r2SCAN+rVV10 gives Co2NS4 (space group Pca21) an E_exfol of 14.7 meV/Å² and an exfoliation energy E_exf (dispersion term omitted) of 0.70 meV/Å².
r2SCAN+D4 predicts that Sc4Hf4Ge7Se21 (space group P3) has an E_exfol of 35.6 meV/Å² and an exfoliation energy E_exf (dispersion term omitted) of 23.5 meV/Å².
r2SCAN+rVV10 gives Co2Ta4Se13 (space group C2/m) an E_exfol of 20.9 meV/Å² and an exfoliation energy E_exf (dispersion term omitted) of 4 meV/Å².
r2SCAN+U+rVV10 predicts that Co6Ta2Mo2O17 (space group R32) has an E_exfol of 26.9 meV/Å².